- K2BrCl (P-6m2): LDA (remark: doubtful: it includes the strain energy of another functional's geometry) mixing enthalpy with respect to P63/mmc KCl and P63/mmc KBr 10.46 meV atom⁻¹